DFT results

Q: What does r²SCAN give for Sr2PdSi3 (space group P6/mmm)?
A: The single-crystal elastic constant C11 is 162 GPa, the single-crystal elastic constant C12 is 48.0 GPa, the single-crystal elastic constant C13 is 35.9 GPa, the single-crystal elastic constant C33 is 88.2 GPa and the single-crystal elastic constant C44 is 37.8 GPa.

Task: estimate the r²SCAN+U result for Mn4CrO8 (space group C2/m).
Answer: single-crystal elastic constant C11 276 GPa, single-crystal elastic constant C12 76.1 GPa, single-crystal elastic constant C13 45.0 GPa, single-crystal elastic constant C22 319 GPa, single-crystal elastic constant C23 48.6 GPa and single-crystal elastic constant C33 110 GPa

Task: estimate the r²SCAN result for LaRu2Sn2B (space group P4/mmm).
Answer: single-crystal elastic constant C11 287 GPa, single-crystal elastic constant C12 95.8 GPa, single-crystal elastic constant C13 71.6 GPa, single-crystal elastic constant C33 211 GPa, single-crystal elastic constant C44 69.7 GPa and single-crystal elastic constant C66 104 GPa

Q: What does r²SCAN give for Ca7NbSi2N9 (space group P2_1/m)?
A: The single-crystal elastic constant C46 is 5.7 GPa.

Task: estimate the r²SCAN result for La2Pt5Si (space group Imm2).
Answer: single-crystal elastic constant C44 2.7 GPa, single-crystal elastic constant C55 34.3 GPa and single-crystal elastic constant C66 33.0 GPa

Task: estimate the r²SCAN+rVV10 result for C12HNF10 (space group C2).
Answer: single-crystal elastic constant C11 48.5 GPa, single-crystal elastic constant C12 4.8 GPa, single-crystal elastic constant C13 12.4 GPa, single-crystal elastic constant C22 31.6 GPa, single-crystal elastic constant C23 14.4 GPa and single-crystal elastic constant C33 21.6 GPa

Task: estimate the r²SCAN result for Zr2Rh2In3 (space group C2/m).
Answer: single-crystal elastic constant C11 118 GPa, single-crystal elastic constant C12 104 GPa, single-crystal elastic constant C13 82.4 GPa, single-crystal elastic constant C22 164 GPa, single-crystal elastic constant C23 110 GPa and single-crystal elastic constant C33 160 GPa

Q: What does r²SCAN give for Cr3Te2S2 (space group C2/m)?
A: The single-crystal elastic constant C46 is -6.2 GPa.

Task: estimate the r²SCAN result for BaMg3Al2 (space group C2/m).
Answer: single-crystal elastic constant C44 25.3 GPa, single-crystal elastic constant C55 28.5 GPa, single-crystal elastic constant C66 32.7 GPa, single-crystal elastic constant C15 -7.6 GPa, single-crystal elastic constant C25 1.1 GPa and single-crystal elastic constant C35 3.7 GPa

Q: What does r²SCAN give for AgZn2Al2 (space group R-3m)?
A: The single-crystal elastic constant C11 is 142 GPa, the single-crystal elastic constant C12 is 63.1 GPa, the single-crystal elastic constant C13 is 81.6 GPa, the single-crystal elastic constant C33 is 139 GPa, the single-crystal elastic constant C44 is 50.7 GPa and the single-crystal elastic constant C14 is -9.9 GPa.

Q: What does r²SCAN give for Pd2Tl (space group Pnma)?
A: The single-crystal elastic constant C11 is 159 GPa, the single-crystal elastic constant C12 is 115 GPa, the single-crystal elastic constant C13 is 89.8 GPa, the single-crystal elastic constant C22 is 162 GPa, the single-crystal elastic constant C23 is 123 GPa and the single-crystal elastic constant C33 is 193 GPa.

Task: estimate the r²SCAN result for MgPd2In3 (space group Cmcm).
Answer: single-crystal elastic constant C44 46.3 GPa, single-crystal elastic constant C55 25.4 GPa and single-crystal elastic constant C66 52.2 GPa

Task: estimate the r²SCAN+rVV10 result for BaSr2Pd2 (space group Cmc2_1).
Answer: single-crystal elastic constant C11 42.5 GPa, single-crystal elastic constant C12 18.2 GPa, single-crystal elastic constant C13 23.5 GPa, single-crystal elastic constant C22 43.8 GPa, single-crystal elastic constant C23 12.8 GPa and single-crystal elastic constant C33 43.1 GPa

Task: estimate the r²SCAN result for YCu2GaAl (space group P4/nmm).
Answer: single-crystal elastic constant C11 166 GPa, single-crystal elastic constant C12 56.7 GPa, single-crystal elastic constant C13 89.4 GPa, single-crystal elastic constant C33 139 GPa, single-crystal elastic constant C44 52.0 GPa and single-crystal elastic constant C66 47.7 GPa

Task: estimate the r²SCAN result for Ni2RhCu (space group I4/mmm).
Answer: single-crystal elastic constant C11 275 GPa, single-crystal elastic constant C12 187 GPa, single-crystal elastic constant C13 171 GPa, single-crystal elastic constant C33 293 GPa, single-crystal elastic constant C44 117 GPa and single-crystal elastic constant C66 137 GPa

Task: estimate the r²SCAN+rVV10 result for C10H6CrO5 (space group P-1).
Answer: single-crystal elastic constant C11 19.9 GPa, single-crystal elastic constant C12 10.0 GPa, single-crystal elastic constant C13 8.8 GPa, single-crystal elastic constant C22 17.5 GPa, single-crystal elastic constant C23 6.9 GPa and single-crystal elastic constant C33 27.9 GPa